## Ca5FeO6 in #12
r2SCAN+U results
specific heat at constant volume at 298 K: 0.712 kJ/(kg K)

## Sc2TiVO6 in R3
r2SCAN+U results
specific heat at constant volume at 298 K: 0.664 kJ/(kg K)

## Ag2NiMnO4 in #10
r2SCAN+U results
specific heat at constant volume at 298 K: 0.397 kJ/(kg K)

## chenite (Pb4Cu(SO4)2(OH)6)
r2SCAN results
specific heat at constant volume at 298 K: 0.367 kJ/(kg K)

## CdVO3Cl in #62
r2SCAN results
specific heat at constant volume at 298 K: 0.480 kJ/(kg K)

## Ag2HgGeSeS3 in #8
r2SCAN results
specific heat at constant volume at 298 K: 0.281 kJ/(kg K)

## Ra2PbO4 in #139
r2SCAN results
specific heat at constant volume at 298 K: 0.215 kJ/(kg K)

## CaMn(CO3)2 in R-3
r2SCAN+U results
specific heat at constant volume at 298 K: 0.736 kJ/(kg K)

## La3Bi5O12 in #217
r2SCAN results
specific heat at constant volume at 298 K: 0.255 kJ/(kg K)

## Pb2PdCl6 in #14
r2SCAN+rVV10 results
specific heat at constant volume at 298 K: 0.291 kJ/(kg K)

## Ba2GaBiO in #11
r2SCAN+rVV10 results
specific heat at constant volume at 298 K: 0.207 kJ/(kg K)

## Sr2CaTe3 in #164
r2SCAN+rVV10 results
specific heat at constant volume at 298 K: 0.244 kJ/(kg K)

## CsZn4(BO3)3 in #13
r2SCAN results
specific heat at constant volume at 298 K: 0.502 kJ/(kg K)

## Sc2Se2S in #12
r2SCAN results
specific heat at constant volume at 298 K: 0.413 kJ/(kg K)

## Li3AsO4 in Pmn21
r2SCAN results
specific heat at constant volume at 298 K: 0.867 kJ/(kg K)

## CuV2F12 in #2
r2SCAN+rVV10 results
specific heat at constant volume at 298 K: 0.751 kJ/(kg K)